formula, space group, functional, bulk modulus [GPa]
V₄Ag₃S₈, Cm, DFT (r2SCAN), 72